DFT results

Task: estimate the rev-vdW-DF2 result for cyclo-CH(O)CHCH$_2$CHCHCH_ads at the Rh(211) surface.
Answer: shortest adsorbate-to-substrate O–Rh bond distance 1.98 Å, shortest adsorbate-to-substrate C–Rh bond distance 2.09 Å, internal O-C bond length of the adsorbate 1.41 Å and length of the longest C-C bond within the adsorbed species 1.53 Å